trigonal Mg2SSe (P3m1), at p = 1 GPa / PBE / lowest zone-centre optic mode frequency (negative when imaginary): 72.02 cm⁻¹ / orientationally averaged electronic relative permittivity εr,∞: 4.340
NiAs-type PtSb, +1% (11-20) biaxial strain / PET-OMAD-S (machine-learned potential) / lowest zone-centre optic mode frequency (negative when imaginary): 49.43 cm⁻¹
orthorhombic GeSiO4 (Cmmm) / PBE / lowest zone-centre optic mode frequency (negative when imaginary): 166.4 cm⁻¹
magnesite (magnesium carbonate) / PBEsol / lowest zone-centre optic mode frequency (negative when imaginary): 209.8 cm⁻¹ / orientationally averaged electronic relative permittivity εr,∞: 2.817 / directionally averaged long-wavelength refractive index: 1.679 / linear birefringence (e-ray index minus o-ray index): -0.193; vs expt.: refractive index = 1.65 (magnesite, at 589 nm, mean of the principal indices), size of the birefringence = 0.202 (magnesite, single crystal, at 589 nm)
cubic zirconium(IV) silicate (F-43m) / rigid-ion Morse (force field) / lowest zone-centre optic mode frequency (negative when imaginary): 75.07 cm⁻¹
rhombohedral TlLuTe2 (R-3m) / PBEsol / lowest zone-centre optic mode frequency (negative when imaginary): 46.66 cm⁻¹
BiCuSeO (P4/nmm) / r2SCAN / lowest zone-centre optic mode frequency (negative when imaginary): 42.45 cm⁻¹
hcp Li (P63/mmc), +3.6% biaxial strain in the (11-20) plane, other dimensions held / SevenNet-l3i5 (machine-learned potential) / lowest zone-centre optic mode frequency (negative when imaginary): 63.55 cm⁻¹
Ga2NP (P3m1) / PBEsol / lowest zone-centre optic mode frequency (negative when imaginary): 88.96 cm⁻¹
tetragonal TlAuAs2 (P4/mmm) / PET-MAD-S 1.6 (machine-learned potential) / lowest zone-centre optic mode frequency (negative when imaginary): -81.67 cm⁻¹
tetragonal calcium pernitride (I4/mmm) / r2SCAN / lowest zone-centre optic mode frequency (negative when imaginary): 282.4 cm⁻¹
α-tungsten monocarbide, -1.5% (0001) biaxial strain / PBE / lowest zone-centre optic mode frequency (negative when imaginary): 580.2 cm⁻¹